Computed values

Q: What does DFT (PBEsol) give for a (010)-oriented surface of Ag₂SiSeTe₂ (Cmc2₁) (7.4 Å thin film)?
A: The surface energy is 0.2 J/m2.

Task: estimate the r2SCAN meta-GGA result for MgNiPd3Ag4 (Imm2).
Answer: mean distance from Ni to its 12 nearest neighbours 2.780 Å